Computed values

According to r2SCAN+rVV10, the band of the N-H stretch of hydrogen-bonded NH2 bonded to Si (one mode per cell) at the reacting site before the step N-HfCl(NH2)2* + NH3 → N-Hf(NH2)3* + HCl (earlier: HfCl4 binds at N-H and loses Cl as HCl, then NH3 replaces the grafted group's Cl with NH2, releasing HCl (twice)) on (0001) face of beta-Si₃N₄ carrying 6.0 NH₂ sites and 6.0 NH sites per nm² (1.5 nm² per periodic cell) (remark: not checked against measurements) has an IR intensity per cell from the dynamic dipole normal to the surface of 25 km/mol.
At the optB86b-vdW level, a single GaSe sheet placed on a single polar sheet of CuBiP₂Se₆ (√3×√3-on-1×1 heterostructure, rotation angle θ = 30°, misfit strain in the polar layer, which is polarized toward the GaSe on its Cu-containing side) (remark: not checked against measurements) shows a voltage of the top-side vacuum with respect to the bottom-side vacuum of 0.261 V.
At the PBEsol ΔSCF on HSE06 geometries level, a Si atom (bonded to 4 C at 1.85 to 1.90 Å; 3.6 Å from the defect's centre; 5.8 Å into the 4H-SiC from the interface at the Si face (0001) of 4H-SiC) at interstitial H (charge -1; 7.0 Å into the 4H-SiC from the interface at the C face (000-1) of 4H-SiC) in a stack of SiO₂ on 4H-SiC(0001) and (000-1) (model 3) (remark: atoms' shifts narrowly missed their lab check; one small model of the interface; the frozen core made Si's shifts 12% too large in test molecules) shows an E_B(Si 2p, with defect) − E_B(Si 2p, same atom without defect) of -0.38 eV, an initial-state Si 2p binding energy shift relative to the same atom in the defect-free structure of -0.38 eV and a final-state term of ΔE_B(Si 2p) relative to the same atom in the defect-free model of 0.00 eV.
According to RPBE//rev-vdW-DF2, the reaction cyclo[C(CH₃)(SiCl)CHCHCHCH]* → cyclo[C(CH₃)(Si)CHCHCHCH]* + Cl* on Si-terminated HfSi(210) (axes b < c < a) (remark: not checked against measurements) has a ΔE_r (each adsorbed species calculated separately) of 0.00 eV.
According to RPBE, hexagonal HfB₂ (P6/mmm) (structure type AlB₂, shear plane (0001), shear direction [1-100], other σ_ij = 0) (remark: the same calculation in r2SCAN missed its lab check; in r2SCAN an instability sets in before the peak) has an ideal shear strength (ISS) taken as the first peak in true stress of 39.8 GPa.
At the r2SCAN+rVV10//rev-vdW-DF2 level, TiBr₄ adsorbed on Al-terminated Al₃Ti(110) precovered with 7.1 Br per nm² (slab cell with a surface area of 1.4 nm²) (remark: the same calculation in rev-vdW-DF2 missed its lab check on clean surfaces; the surface itself rearranges; may include the slab's own magnetism; the program warned about an electronic state; the layer has a lower arrangement that the search missed; may include a further rebuilding of the surface; it binds differently on the clean surface) shows a change in adsorption energy relative to the clean surface (positive = weaker binding) of 2.00 eV.
At the PBEsol level, the band of the bend of OH bonded to three La (the highest in wavenumber of 3 such; one mode per cell) at the reacting site after the step O-H* + HfCl4 → O-HfCl3* + HCl on hydroxylated (0001) face of La₂O₃ in the hexagonal phase with an areal density of 10.0 OH per nm² (1.2 nm² per periodic cell) (remark: such values missed their lab check in r2SCAN+rVV10; one of several forms of this termination; the product may have lower forms) shows a band position (harmonic approximation) of 730 cm^-1.
According to HSE06 on r2SCAN geometries, an O atom (neighbours Ga at 1.83 Å (which has 5 O), Zn at 1.83 Å (4 O), Ga at 1.92 Å (3 O); 2.42 Å from the defect) at an O vacancy holding one H (charge -1; as H on metal; the missing O was bonded to 2 Ga and 1 Zn; nearest metals Ga at 1.5 Å, Ga at 1.5 Å, Zn at 2.1 Å, Zn at 3.5 Å and Zn at 3.6 Å) in amorphous In-Ga-Zn oxide (In:Ga:Zn = 1:4:1) (remark: such values missed their lab check; a learned potential made the glass; metals trap two of the electrons, and in HSE06 such forms are almost never as stable as charge +1) has a ¹⁷O C_Q of 3.96 MHz and an electric-field-gradient (EFG) asymmetry η of 0.33.
At the r2SCAN ΔSCF on r2SCAN+rVV10 geometries level, a C atom (in a molecule with no bond to the surface; bonded to 2 H and 2 C; one of 2 alike) of intact adsorbed BuNH2 on Si(100)-(2×1), with one OH and one H on each dimer, and every OH on the same side of the row (coverage 0.85 per nm²) (remark: the surface is metastable, as it has a lower form) shows a C 1s BE (vs. E_vac of the adsorbate-free surface, one-point calibration to experiment) of 289.51 eV.
At the DD-RSH-CAM level, a Pd interstitial in α-Ga₂O₃ shows a r_min(Pd–O), charge state q = +3 of 1.98 Å, a r_min(Pd–O), charge state q = +2 of 2.12 Å, a r_min(Pd–O), charge state q = +1 of 2.16 Å and a r_min(Pd–O), charge state q = 0 of 2.06 Å.
At the r2SCAN ΔSCF on r2SCAN+rVV10 geometries level, a Br atom (bonded to Hf; one of 4 alike) of intact adsorbed HfBr4 on NH₂-, OH- and NH-terminated amorphous Si₂N₂O (1.7, 3.4 and 3.4 per nm², respectively) (adsorbed at a surface density of 0.85 × 10¹⁴ per cm²) (remark: not checked against measurements; one small patch, and a learned potential made the glass; the surface is metastable, as it has a lower form) shows a Br 3d5/2 binding energy shift relative to Br bonded to Hf in gas-phase HfBr₄ of -2.30 eV, an initial-state component of the Br 3d5/2 binding energy shift with respect to Br bound to Hf in gaseous HfBr₄ of -1.49 eV and a Br 3d5/2 BE shift due to final-state effects, referenced to Br bound to Hf in HfBr₄ vapor of -0.81 eV.
At the r2SCAN+rVV10 level, the reaction Si2H6 → SiH3* + SiH3* (dissociative adsorption) on bare Al(111) surface (in-plane supercell area 1.10 nm²) (remark: not checked against measurements; other bonds change too) shows a reaction energy with the separated reactants as the zero of energy, to the product of -0.14 eV.
According to HSE06, a complex of Al on the Zr site and La on the Zr site in HfZrO₄ (Pc) (polar orthorhombic phase, Hf and Zr in alternate (001) planes, charge -1, spin 1/2, about C1 symmetry, nucleus: O with 1 Al at 1.87 Å, 1 O at 2.09 Å, 1 Hf at 2.12 Å and 1 La at 2.46 Å, 2.09 Å from the atom with the most spin) (remark: this charge is never the stable one) has a ¹⁷O isotropic hyperfine coupling constant of -73.8 MHz, a ¹⁷O dipolar hyperfine coupling T (A∥ = a_iso + 2T) of -72.4 MHz, a C_Q(¹⁷O) of -6.82 MHz, an EFG asymmetry (V_xx − V_yy)/V_zz of 0.79, a site spin magnetisation (Voronoi-cell integration) of 0.443 electrons and a net s-electron spin within the atom's projector augmented-wave sphere of 0.012 electrons.
According to LAK ΔSCF on r2SCAN geometries, an O atom (neighbours Ga at 1.83 Å (which has 4 O), In at 2.14 Å (7 O), In at 2.33 Å (5 O); H at 2.24 Å; 2.24 Å from the defect) at an O vacancy holding one H (charge -1; as H on metal; the missing O was bonded to 2 In and 1 Ga; nearest metals Ga at 1.6 Å, In at 1.9 Å, In at 2.4 Å, In at 3.1 Å and Ga at 3.1 Å) in amorphous indium gallium oxide with an atomic In:Ga ratio of 2:1 (remark: not checked against measurements; a learned potential made the glass; metals trap two of the electrons, and in HSE06 such forms are almost never as stable as charge +1; without the cell's charged background, about 0.2 eV higher per unit of positive charge) has a XPS chemical shift ΔE_b of the O 1s level relative to its mean in the defect-free film of -0.19 eV.
At the r2SCAN ΔSCF level, a Zn atom (with a share of the trapped electrons; neighbours O at 1.96, 2.06 and 2.16 Å; nearest metal Ga at 2.33 Å; 1.83 Å from the defect) at an O vacancy holding one H (charge -1; as H on metal; the missing O was bonded to 1 In, 1 Ga and 2 Zn; nearest metals Ga at 1.8 Å, Zn at 1.8 Å, In at 2.4 Å, Zn at 2.4 Å and Ga at 2.6 Å) in a-In–Ga–Zn–O with cation ratio In:Ga:Zn = 3:2:1 (remark: not checked against measurements; a learned potential made the glass; it may ionize in a larger cell; metals trap two of the electrons, and in HSE06 such forms are almost never as stable as charge +1; without the cell's charged background, about 0.2 eV higher per unit of positive charge) shows a XPS chemical shift ΔE_b of the Zn 2p level relative to its mean in the defect-free film of -0.05 eV.
At the HSE06 level, a H interstitial in cubic Mg₃CdTe₄ (P-43m) (ordered alloy) (remark: a lower state may be missing; spin-orbit coupling matters here, and is left out; the host's gap may be too narrow) shows an ε(+/−) − E_v of 1.44 eV and an E_c − ε(+/−) of 1.31 eV.
According to r2SCAN, H at an interstitial site in low-density amorphous InGaZnO₄, ρ = 4.75 g cm⁻³ (168-atom model no. 7, E_F = E_CBM, chemical potential from ½H₂) (remark: a learned potential made the glass; the activation energy is too high, to judge by measurements) has a ΔE_f(min) + ΔE_m(long-range) for charge state +1 of 0.06 eV.
At the r2SCAN+rVV10 on rev-vdW-DF2 geometries level, an ordered monolayer of the alcohol C4H10O (R-OH → RO* + H*, R = butyl, H* on a surface anion) on bare tetragonal SrTiO3(001), TiO2-ended (4.95 molecules per nm², 3 per cell) (remark: this kind of calculation missed its lab check; such changes were mostly too negative; protons moved, so the layer isn't quite the equation's product) shows a work function shift ΔΦ on coating (vacuum-level step, excluding band bending) of -1.17 eV.
At the LDA level, Si-doped wurtzite Zn₀.₆₇Mg₀.₃₃O with Si on 2.08% of cation sites and charge-compensating vacancies on 2.08% of cation sites (fully relaxed, single Zn₃₀Mg₁₆SiO₄₈ SQS, single domain) (remark: the same calculation in r2SCAN+rVV10 missed its lab check) shows a piezoelectric coefficient d33 of 16.2 pm/V, a piezoelectric coefficient d31 of -7.7 pm/V, a piezoelectric coefficient d15 of -12.4 pm/V and a film piezoelectric modulus d33,f under substrate clamping, along c of 7.76 pm/V.
According to r2SCAN+rVV10, Pca2₁ HfO₂ with 6.25% Mg on cation sites, compensated by vacancies on 3.12% of O sites ((111) film, equibiaxial strain -2%, one SQS realization (Hf₃₀Mg₂O₆₂), lowest unconstrained path found for polarization switching in 32 f.u.) (remark: not checked against measurements) has an activation barrier for ferroelectric switching of 20.4 meV per formula unit.
According to optB88-vdW on rev-vdW-DF2 geometries, an ordered monolayer of the alkyne C6H10 (R-C≡CH → RCC* + ½ H2, R = butyl) on pristine Au(111) (5.49 × 10¹⁴ molecules/cm², 2 per cell) (remark: not checked against measurements; without the herringbone reconstruction) has an average reaction energy per adsorbate (uncoated surface and gas as reference, negative = favourable) of -0.09 eV.
At the G0W0@r2SCAN + r2SCAN+rVV10 relaxation energies level, Pd on the Sb site in orthorhombic Sb₂Se₃ (Wyckoff position 4c, coordinated by 5 Se at an average distance of 2.84 Å) (remark: less sure for a partly filled d or f shell; not converged with the cell's size; not checked against measurements) shows an ε(+/0) − E_v of 0.28 eV, an ε(0/−) − E_v of 0.63 eV and an ε(−/3−) − E_v of 1.05 eV.
At the transition-state theory with Eckart tunneling on PBE0-D3(BJ)//ωB97X-D3(BJ) level, the gas-phase protolysis MnCp2 + CH3CH2OH → Mn(CH3CH2O)Cp + CpH (remark: the same calculation in ωB97M-V missed its lab check on rates; a ground state's spin is unsure) shows a decadic logarithm of the reaction rate constant in cm³ per molecule per second at 100 °C in the high-pressure limit of -17.3, a decadic logarithm of the reaction rate constant in cm³ per molecule per second at 200 °C in the high-pressure limit of -16.8, a decadic logarithm of the reaction rate constant in cm³ per molecule per second at 300 °C in the high-pressure limit of -16.4 and a decadic logarithm of the reaction rate constant in cm³ per molecule per second at 400 °C in the high-pressure limit of -16.1.
According to HSE06 ΔSCF on r2SCAN+rVV10 geometries, a Sb atom (in C10H28GeO2SbSi2; bonded to 2 Si and Ge) of the adsorbed product of the step O-Ge(OEt)3* + Sb(SiMe3)3 → O-Ge(OEt)2(Sb(SiMe3)2)* + SiMe3(OEt) (earlier: Ge(OEt)4 binds at O-H and loses OEt as EtOH) on (101) surface of α-cristobalite SiO₂ with a single-silanol density of 4.9 nm⁻² (adsorbed at a surface density of 0.61 × 10¹⁴ per cm²) (remark: not checked against measurements; the product may have lower forms; less sure, as electrons probably drifted into a level that the hole pulls down) has a core-level Sb 3d5/2 binding-energy shift (relative to Sb bonded to 3 Si in gaseous Sb(SiMe3)3) of 1.08 eV.
According to optB88-vdW//rev-vdW-DF2, NH₂NH adsorbed on an Ir(111) slab already carrying 2.5 Me-amd per nm² (1.61 nm² cell, Me-amd: N,N'-dimethylacetamidinate) (remark: the same calculation in rev-vdW-DF2 missed its lab check on clean surfaces; the clean surface's cell may differ in width) has a change in adsorption energy relative to the clean surface (positive = weaker binding) of 0.53 eV.
According to rev-vdW-DF2, the reaction cyclo[CH(Si)CHCHCHCH]* → (Cp)* + Si* on Si/Ti-terminated Ti5Si3(0001) (remark: the program warned about an electronic state) has a d_TS(Si-C), breaking bond of 2.34 Å, a ν‡ (magnitude of the imaginary frequency, fixed slab) of 152 cm^-1, a transition-state net Bader charge of the adsorbate of -1.06 e and an E_ZPE(TS) − E_ZPE(IS) of -0.02 eV.
According to G0W0@ωB97X-D3(BJ)//ωB97X-D3(BJ), gaseous Ag(PF3) (name: (trifluorophosphine)silver) (remark: not checked against measurements) has a BE of occupied level 1 (levels counted from the highest, degeneracies grouped) of 6.8 eV, a BE of occupied level 2 (levels counted from the highest, degeneracies grouped) of 11.2 eV, a BE of occupied level 3 (levels counted from the highest, degeneracies grouped) of 11.5 eV, a BE of occupied level 4 (levels counted from the highest, degeneracies grouped) of 12.2 eV, a BE of occupied level 5 (levels counted from the highest, degeneracies grouped) of 13.3 eV and a BE of occupied level 6 (levels counted from the highest, degeneracies grouped) of 15.9 eV.
At the PBEsol level, Cu atom adsorption on the (100) surface of cubic TiN (Fm-3m) (unreconstructed vicinal (501) surface, step along [010], 10.5 Å terraces, one Cu per 8.4 Å of step, Cu at mid-terrace bonded to 1 terrace N and 3 terrace Ti) (remark: not checked against measurements) shows an E − E(most stable terrace site) of 0.01 eV.
According to HSE06 ΔSCF on r2SCAN+rVV10 geometries, a surface O atom (bonded to 2 Al, and to Al of the adsorbate; 2.2 Å below the adsorbate-free surface's top heavy atom) beside the adsorbed product of the step O-H* + AlMe3 → O-AlMe2* + CH4 on OH-terminated amorphous Al₂O₃ (7.2 OH nm⁻²) (adsorbed at a surface density of 0.90 × 10¹⁴ per cm²) (remark: its lab check passed, but had no case like this; one small patch, and a learned potential made the glass; the surface is metastable, as it has a lower form; the product may have lower forms) has an O 1s BE (vs. E_vac of the adsorbate-free surface, one-point calibration to experiment) of 536.61 eV and a XPS chemical shift of O 1s from the substrate component of 0.62 eV.
At the LAK on r2SCAN geometries level, c-SrTiO₃:Si (Pm-3m) with Si_Ti on 12.5% of Ti sites, 2.1×10²¹ cm⁻³ (non-SOC calculation, ordered array of neutral impurities, host at its undoped r2SCAN lattice constants) (remark: not checked against measurements) shows a ratio of free-carrier concentration in the host bands to dopant concentration of 0.00.
At the RPBE//r2SCAN+rVV10 level, the etch step *PH2 + *PH → *P + PH3(g) (PH3 forming from PH2 and a neighbouring PH; once the site has reacted with 3 HBr) on clean InP(110) (1.47 nm² slab cell) (remark: not checked against measurements; a better way to the gas may need less; a higher saddle may lie on the way; other bonds change too; the initial surface may have a lower form; the reference surface relaxed to a lower form; the saddle covers only a later part of the step) shows an overall barrier including desorption (largest rise from any state to a later one) of 1.10 eV.
According to r2SCAN ΔSCF on r2SCAN+rVV10 geometries, a C atom (bonded to 3 H and C; one of 2 alike) of intact adsorbed iPrOH on pristine Ru(0001) (adsorbed at a surface density of 0.99 × 10¹⁴ per cm²) (remark: not checked against measurements) has a core-level C 1s binding-energy shift (relative to C bonded to 3 H and C in gaseous iPrOH, a mean over 2 such atoms, after adding the adsorbate-free surface's work function) of -0.95 eV, an initial-state part of the C 1s shift (relative to C bonded to 3 H and C in gaseous iPrOH, a mean over 2 such atoms, after adding the adsorbate-free surface's work function) of 1.32 eV and a final-state (screening) part of the C 1s shift (relative to C bonded to 3 H and C in gaseous iPrOH, a mean over 2 such atoms, after adding the adsorbate-free surface's work function) of -2.27 eV.